crystal; case; theory; mean net Bader charge of Hf [e]; mean net Bader charge of O [e]
HfO2, o-phase, Pbca, antipolar; clamped to the polar phase's (111) plane at -2% biaxial strain, in its own lowest orientation; r2SCAN+rVV10; 2.73; -1.36